Computed values

DFT (PBE) predicts that m-ZrO2 (remark: doubtful: it includes the strain energy of another functional's geometry) has an E_f of -3.42 eV/atom. Experimentally, it has a formation enthalpy of -1080 kJ/mol (monoclinic, 298 K).